Calculated properties

| Crystal | Symmetry | Theory | V/N [Å³ per atom] |
|---|---|---|---|
| orthorhombic VNi2Rh5 | Fmm2 | r2SCAN | 13.0 |